Calculated properties

When gaseous Co(NH2)2 (name: diamidocobalt) is calculated with ωB97M-V//ωB97X-D3(BJ) (remark: not checked against measurements; not a one-electron transition, so may not be a spectrum's first strong band), the vertical electron affinity is 0.85 eV.
When interstitial F in rutile TiO2 (P42/mnm) is calculated with DD-RSH-CAM (remark: the guest may have taken a host atom's site), the distance from the F atom to its nearest neighbour, Ti (charge +1) is 2.09 Å.
When Si (Fd-3m) (in biaxial tension in (111), equal strains in the plane, free along its normal) is calculated with r²SCAN, the strain energy (at 12% biaxial strain) is 323.5 meV/atom, the strain energy (at 14% biaxial strain) is 418.4 meV/atom, the strain energy (at 16% biaxial strain) is 518.8 meV/atom, the strain energy (at 18% biaxial strain) is 623.0 meV/atom, the strain energy (at 20% biaxial strain) is 729.1 meV/atom and the strain energy (at 22% biaxial strain) is 835.8 meV/atom.
We ran transition-state theory on optB88-vdW//r2SCAN+rVV10 on MoOCl4 adsorbed on a full inhibitor layer of butylphosphonic acid (bound by BuPO3H2 + OH* → PC4H10O3* + H2O; 5.4 per nm²) on amorphous Al2O3 with 7.2 OH per nm² (1.11 nm² cell) (remark: not checked against measurements; one patch of a glass that a learned potential made; the reference layer relaxed to a lower form; the slab has a lower form; with estimated vibrations) and found that its log10 of the rate constant of molecular desorption in s⁻¹ (250 °C) is 11.4 and its log10 of the rate constant of molecular desorption in s⁻¹ (400 °C) is 12.6.
We ran RPBE//rev-vdW-DF2 on the reaction AlH2* → AlH* + H* on W(110) (remark: this method puts whole depositions too far uphill) and found that its reaction energy (each species adsorbed separately) is -0.06 eV.
When B on N's site beside a vacancy of N in free-standing monolayer h-BN is calculated with rev-vdW-DF2 (remark: such values missed their lab check), the transition level above valence band (+1/0) is 0.55 eV, the transition level relative to the vacuum level (+1/0) is -5.42 eV, the transition level above valence band (0/-1) is 3.12 eV and the transition level relative to the vacuum level (0/-1) is -2.86 eV.
When CH3CNHC* → CH3CNC* + H* on Ru(10-15) is calculated with rev-vdW-DF2 (remark: not checked against measurements), the reaction energy (each species adsorbed separately) is -0.03 eV.
When substitutional Cu on the Se site in freestanding 2H-MoSe2 monolayer is calculated with r2SCAN+rVV10, the most stable charge with Fermi level in mid gap is 0.00 e.
We ran HSE06 on N substitutional at the Si site of freestanding single-layer WSi2N4 (remark: not checked against measurements) and found that its formation energy when neutral (from N2 gas and diamond-structure Si) is 9.75 eV.
We ran r²SCAN on a vacancy–H defect pair (V_Sr–H_i) in tetragonal TiSrO3 (charge -1) (remark: such values missed their lab check, which had only other elements) and found that its initial-state Ti 2p binding-energy shift from the perfect crystal (mean over 2 atoms 3.0 Å from the defect's centre) is -0.05 eV, its initial-state Sr 3d binding-energy shift from the perfect crystal (one atom 3.5 Å from the defect's centre) is 0.03 eV and its initial-state Sr 3d binding-energy shift from the perfect crystal (one atom 4.4 Å from the defect's centre) is 0.09 eV.
We ran LAK on r2SCAN geometries on an In atom (neighbours O at 2.06, 2.10, 2.18, 2.23, 2.32 and 2.33 Å; nearest metal Ga at 2.98 Å; 5.95 Å from the defect) at an O vacancy (charge +1; the missing O was bonded to 4 Ga; nearest metals Ga at 1.9 Å, Ga at 2.3 Å, Ga at 2.3 Å, Ga at 2.4 Å and Ga at 3.2 Å) in amorphous In-Ga-O with In:Ga = 1:2 (remark: a learned potential made the glass; this form is never the stable one in HSE06) and found that its net s spin on the atom (in its PAW sphere) is 0.001 electrons, its net p spin on the atom (in its PAW sphere) is 0.002 electrons and its net d spin on the atom (in its PAW sphere) is 0.001 electrons.
We ran r2SCAN + T-matrix and Boltzmann transport on F at a substitutional site (F_C) in diamond (C) (charge +2, 1 unpaired electron, no free-carrier scattering, 1e20 defects/cm³) (remark: this method missed its lab check on dopants that give free carriers; leaves out scattering by the defect's spin or reorientation) and found that its mean phonon-defect scattering rate from the mass change alone (4 THz) is 0.015 ns⁻¹, its mean phonon-defect scattering rate from the mass change alone (6 THz) is 0.082 ns⁻¹, its mean phonon-defect scattering rate from the mass change alone (8 THz) is 0.30 ns⁻¹, its mean phonon-defect scattering rate from the mass change alone (12 THz) is 2.3 ns⁻¹, its mean phonon-defect scattering rate from the mass change alone (16 THz) is 16 ns⁻¹ and its mean phonon-defect scattering rate from the mass change alone (24 THz) is 26 ns⁻¹.